First-principles data

DFT (PBEsol) predicts that the (110) surface of MgZn2Te3 [Cmc21] (12.8 Å film) has a calculated band gap Eg of 2.03 eV.

PET-OMat-S (machine-learned potential) gives SmOs2 [P63/mmc] an average volume per atom of 18.7 Å3/atom.

r2SCAN meta-GGA gives a (10-10) slab of YAgAl [P-62m] (12.4 Å film) an average nearest-neighbor distance of 2.799 Å, a slab thickness d between the centres of the outermost atoms of 11.10 Å and a shortest interatomic contact of 2.662 Å.

HSE06 hybrid DFT gives a (001)-oriented film of Ba2CuP2O8 (about 13 Å thick) (remark: not the ground state) a calculated band gap Eg of 3.67 eV.

DFT (PBEsol) gives a (10-11) slab of Pd2CuIn4 [R-3m] (3.6 Å film) (remark: doubtful) a DOS near EF (about ±0.2 eV) of 0.490 states/eV per atom.

r2SCAN meta-GGA predicts that Ag on the Ni site (next to 12 Ni) in CrNi7 [Fm-3m] (1 in 28) has a length of lattice vector a of 7.063 Å, an average distance from the impurity site to the 12 nearest atoms of 2.568 Å and a ΔV_atom/V_atom of 2.037 %.

HSE06 hybrid DFT gives a (010) slab of La3FeAu [C2/m] (3.8 Å film) a DOS near EF (about ±0.2 eV) of 0.470 states/eV per atom, a near-EF spin polarization of -11.97 % and a maximum local spin moment of 1.214 Bohr magnetons.

DFT (PBEsol) predicts that Mn on the Mg site in BaSr2Mg [C2/m] (1 in 8) has a substitutional energy of 1.80 eV.

r2SCAN+SOC predicts that a (110)-oriented film of EuIn4 (about 9 Å thick) has a DOS near EF (about ±0.2 eV) of 0.708 states/eV per atom, a maximum local spin moment of 6.584 Bohr magnetons and a maximum on-site orbital magnetic moment (absolute value) of 0.232 Bohr magnetons.

MACE-MPA-0 (machine-learned potential) gives Pb6S5Te [P2/m] an average volume per atom of 28.6 Å3/atom.

HSEsol predicts that a (100) slab of TlInF3 [I4/mmm] (6.5 Å film) has a conduction band minimum below the vacuum level of 2.92 eV.

r2SCAN meta-GGA predicts that a neutral Mg vacancy (7-fold site) in Mg8Pd2Sn3 [Cmmm] (26-atom cell) has a maximum displacement of a host atom from its unrelaxed position of 0.714 Å.

DD-r2SCANH gives Zn3Al2Sn3N8 [P-4] a calculated largest gap near EF of 2.086 eV and a calculated energy gap between occupied and unoccupied states of 2.086 eV.

PET-OMat-S (machine-learned potential) gives a (100) slab of Ga4NPAs2 [I-42m] (8.0 Å film) a surface energy γ of 1.03 J/m².

DFT (PBEsol) gives Li2ZnSiS4 [C2] a length of lattice vector a of 7.825 Å, a cell length b of 9.957 Å, a cell length c of 5.534 Å, a density of 2.566 g cm⁻³, an average nearest-neighbor distance of 2.230 Å and an average distance between Si and its 4 nearest neighbours of 2.135 Å.

DFT (PBEsol) gives YURh4B4C2 [Cmmm] an average distance between Y and its 4 nearest neighbours of 2.647 Å.

HSE06 hybrid DFT gives the (100) surface of Ru4Ir4Ni [I4/mmm] (8.0 Å film) a DOS near EF (about ±0.2 eV) of 0.831 states/eV per atom.

HSE06 hybrid DFT predicts that Li2CaI4 [C2/m] has a calculated minimum vertical band gap of 5.119 eV and a hole effective mass (harmonic mean over directions) of 0.837 m0.

MACE-MPA-0 (machine-learned potential) predicts that C on the P site in K2NaInP2 [C2/c] (1 in 8) has a substitutional energy of 4.05 eV.

HSE06 hybrid DFT gives the (11-20) surface of CuIrS2 [R-3m] (10.7 Å film) a conduction band minimum below the vacuum level of 4.61 eV.

sX-LDA predicts that a neutral H interstitial defect in K2MgC2O6 [R-3m] (33-atom cell) (remark: doubtful) has a calculated largest gap near EF of 3.021 eV.

TPSSh gives Be3Zn4Te7 [R3m] a calculated largest gap near EF of 2.494 eV and a calculated energy gap between occupied and unoccupied states of 2.494 eV.

r2SCAN+rVV10 gives a (100) slab of Ba4PI5 [C2/m] (10.1 Å film) (remark: doubtful: it includes the strain energy of another functional's geometry) a surface energy γ of 0.15 J/m².

EAM (force field) predicts that the (001) surface of Pt5NiCu6 [Immm] (17.1 Å film) has a surface energy γ of 2.53 J/m².